* quartz (SiO₂) (P3₂21, trigonal), V_O–Hf_Si complex, charge +1, spin 1/2, about C1 symmetry, nucleus: O with 1 Si at 1.62 Å and 1 Hf at 1.88 Å, 4.02 Å from the atom with the most spin: HSE06 hybrid DFT (remark: this charge is never the stable one) principal ¹⁷O hyperfine value (smallest in size) -2.65 MHz, principal ¹⁷O hyperfine value (middle in size) -3.24 MHz, principal ¹⁷O hyperfine value (largest in size) -4.43 MHz, core-polarization part of the isotropic ¹⁷O hyperfine coupling -0.39 MHz
* Si(111) with every top Si atom bearing a single Cl, etch step (*Si)SiCl3 → *SiCl + SiCl2(g) (SiCl2 leaving; once the site has reacted with 2 HCl), 1.15 nm² slab cell: HSE06-D3(BJ)//r2SCAN+rVV10 (remark: r2SCAN+rVV10 missed its lab check on desorption; includes the strain of a crowded layer) reaction energy (to the separated products) 0.55 eV, desorption energy of the gaseous product 0.42 eV
* β-Si₃N₄(0001) with 6.0 × 10¹⁴ OH/cm² and 6.0 × 10¹⁴ NH/cm², etch step (*N)2(*NH)SiF + HF(g) + HF(g) → (*N)(*NH)SiF2 + *NH + HF(g) (HF breaking the Si-N back bond (to *N), with a second HF as the proton's relay), A_cell = 1.50 nm²: transition-state theory on rev-vdW-DF2//r2SCAN+rVV10 (remark: r2SCAN+rVV10 missed its lab check on barriers; the surface is metastable, as it has a lower form) log10 of the rate constant of crossing the barrier in s⁻¹ (from the adsorbed state, 25 °C) -3.5, log10 of the rate constant of crossing the barrier in s⁻¹ (from the adsorbed state, 250 °C) 3.1, log10 of the rate constant of crossing the barrier in s⁻¹ (from the adsorbed state, 600 °C) 6.6
* transfer of the cyclo-CCHCHCHCH ligand from the Ru adatom of Ru(cyclo-CCHCHCHCH)* to the Ru(101̄1) surface: harmonic transition-state theory on optB88-vdW//rev-vdW-DF2 (remark: the same calculation in rev-vdW-DF2 missed its lab check on barriers) log10 of the forward rate constant in s⁻¹ (200 °C) 6.5, log10 of the forward rate constant in s⁻¹ (300 °C) 7.7, log10 of the forward rate constant in s⁻¹ (400 °C) 8.5, log10 of the backward rate constant in s⁻¹ (300 °C, per site at unit coverages) 7.6
* ZrN (Fm-3m), Al migration by the vacancy mechanism, on Zr's site, paired with a vacancy of Zr: r2SCAN meta-GGA (remark: not checked against measurements; activation energies built on it missed their lab check) migration barrier (in all three dimensions) 4.01 eV, top of the highest hop in which the guest moves (above the lowest guest-vacancy pair) 1.88 eV
* fcc Rh symmetric tilt Σ5 (310)/[001] GB with Sn solute, areal solute density 1/0.91 nm⁻²: r2SCAN meta-GGA (remark: this method missed its lab check) segregation energy from a substitutional site in bulk Rh (negative if bound) (most stable site) -0.52 eV
* Hf₂CuGe₄ (Cmcm, orthorhombic), crystal structure from r2SCAN, cell edges c, a, b in order of increasing length: HSE06 hybrid DFT mean Fermi velocity 7.37 ×10⁵ m/s
* isolated neutral Zn–Sn atom pair, lowest-energy state found, with respect to the isolated atoms: scalar-relativistic PBE0 (remark: not checked against measurements) interaction energy (0.3 Å apart) 9239.6 eV, interaction energy (0.35 Å apart) 6194.5 eV, interaction energy (0.4 Å apart) 4346.4 eV, interaction energy (0.45 Å apart) 3108.4 eV, interaction energy (0.5 Å apart) 2210.4 eV, interaction energy (0.6 Å apart) 1188.7 eV
* bcc-Ta(110)/fcc-Al(111) heterostructure, layers listed bottom to top, 5:6 commensurate supercell, up to 2.3% strain, close-packed directions misaligned by 19° between successive crystals: DFT (PBEsol) (remark: the same calculation in r2SCAN missed its lab check; an idealized interface) work of adhesion (between the lower Ta and the upper Al) 3.55 J/m²
* [VO(HO₂)(O₂)(H₂O)] species in an aqueous medium, roughly pentagonal pyramidal, singlet, ligand bound by 3 O and 1 OH, protonated at coordinated O; ligand, in any protonation state: peroxide: ωB97M-V/SMD//B3LYP-D4 with no outer waters lowest Wiberg bond order from V to the ligand's O 0.68, highest Wiberg bond order from V to the ligand's O 0.80, Wiberg bond order from V to the ligand's OH 0.34, Wiberg bond order from V to oxo 1.99, Wiberg bond order from V to water 0.32
* Cl substituting for Al at the (211) twin boundary in θ-CuAl2, areal solute density 1.36 atoms/nm²: r2SCAN meta-GGA (remark: not checked against measurements; may include another fault beside the boundary) segregation energy from the same sort of site in bulk CuAl2 (negative if bound) (most stable site) -0.69 eV
* polar Pca2₁ phase of ZrO₂ with 6.25 cat.% Y and 6.25 cat.% Nb, fully relaxed Zr₂₈Y₂Nb₂O₆₄ supercell, one special quasi-random structure: r2SCAN meta-GGA (remark: not checked against measurements) mean optical permittivity 5.07
* vacancy-compensated HfO₂:Al (space group Pca21, 6.25 at.% Al on a cation basis, 1.56% of O sites empty, dopants filling neighboring cation planes ⊥ c in turn), polar–spacer layer exchange pathway, uniform ferroelectric switching in a Hf₃₀Al₂O₆₃ supercell at zero stress: DFT-LDA (remark: not checked against measurements) energy of the reversed state relative to the start, with the dopants left in place 29.5 meV per formula unit, spontaneous polarization (half the charge switched along c) 50.9 μC/cm²
* aqueous reaction H2SO4 + In(OH)2(OIn(OH)2(H2O))(H2O) → S(O)2(OH)(OIn(OH)2(H2O)) + In(OH)3(H2O), pure water as a continuum only, non-dissociated solutes at 1 mol/L: PBE0-D3(BJ)/SMD//B3LYP-D4 (remark: checked against only a few measurements) Gibbs energy of reaction at 25 °C -53.3 kJ/mol
* abstraction reaction RhCl₃ + H → RhCl₂ + HCl in the gas phase: r2SCAN-D4//ωB97X-D3(BJ) (remark: the same calculation in ωB97M-V missed its lab check on activation energies; the saddle lies below the separated products; a ground state's spin is unsure) activation enthalpy at 298 K (from separated reactants, doublet path) -218.2 kJ/mol
* the aqueous cleavage of the Si-H bond of Si(OH)3-H by HF, 3 further explicit waters, etchant at 1 mol/L, an alternative to the lowest path found, associative path: r2SCAN-D4/SMD//B3LYP-D4 (remark: this method missed its lab check) Gibbs energy barrier at 25 °C (largest rise from the reactants or any minimum reached first) 56.4 kJ/mol
* corundum (Al₂O₃), Y_Al center, charge +1, spin 1/2, about C1 symmetry, nucleus: O with 3 Al at 1.88 to 1.99 Å, with the most spin: HSE06 hybrid DFT principal ¹⁷O hyperfine value (smallest in size) 60.5 MHz, principal ¹⁷O hyperfine value (middle in size) 60.7 MHz, principal ¹⁷O hyperfine value (largest in size) -254 MHz, core-polarization part of the isotropic ¹⁷O hyperfine coupling 88.4 MHz
* Σ19 (116)[1-10] symmetric tilt grain boundary in bcc Ta: r2SCAN + Landauer transport (remark: this method missed its lab check) specific resistance 0.669 fΩ m², mean electron reflection probability 54.1 %, Landauer conductance per area 0.8091 ×10¹⁵ S/m²
* EtNH2 adsorbed on bare C54-TiSi2(001), adsorbed without dissociation, 0.64/nm²: r2SCAN+rVV10 (remark: the thin slab distorts; the surface is metastable, as it has a lower form) deformation energy of the surface 0.06 eV, deformation energy of the adsorbate 0.01 eV, interaction energy of the deformed adsorbate and surface -1.62 eV, nonlocal dispersion term of the adsorption energy -0.24 eV
* substitutional Al on the Hf site with a paired O vacancy at the 180° domain boundary on the (100) plane in polar Pca2₁ Hf₀.₅Zr₀.₅O₂, with the tetragonal pattern reversed and the polar layers in register, cations ordered in planes that alternate along c, charge +1, defect at (0, 0, 0) and (0.25, -0.25, -0.25) of the non-polar parent's cell, 3-fold O site, one defect per 51 Å² of wall, wall moving with oxygen crossing the cation plane: LDA on r2SCAN+rVV10 geometries (remark: not checked against measurements) barrier for the same area of wall without the defect 0.138 eV
* cleavage of the Si–N bond by aqueous OH⁻ in the Si(NH₂)₃-N(CH₃)₂ cluster model of SiCN, 3 additional explicit H₂O, etchant at 1 mol L⁻¹, associative reaction path: ωB97M-V/SMD//B3LYP-D4 (remark: this method missed its lab check) electronic energy of the product complex relative to the separated reactants -114.0 kJ/mol
* the gas-phase dissociation ZrCl2(OH)2 → ZrCl2(OH) + OH: ωB97M-V//ωB97X-D3(BJ) (remark: not checked against measurements) bond dissociation energy at 0 K 5.37 eV
* substitutional B on Si sites at the (101) twin boundary of MnP-type NiSi, areal solute density 1/1.01 nm⁻²: DFT (PBEsol) (remark: not checked against measurements; the fracture surfaces are metastable) Rice-Wang change in the work of separation per solute atom (negative if embrittling) (solute at its most stable site on either fracture surface) -0.58 eV
* SiF₃-OSiH₃ cluster model of SiO₂ at the third transition state of silicon–oxygen bond scission by HF₂⁻ in water, 3 further explicit waters, etchant at 1 mol/L, associative path; at this point: H transfer: ωB97M-V/SMD//B3LYP-D4 Si-O Wiberg bond order (bond to the leaving group) 0.44, intrinsic atomic orbital charge on the central Si 2.00 e, intrinsic atomic orbital charge on the leaving O -0.91 e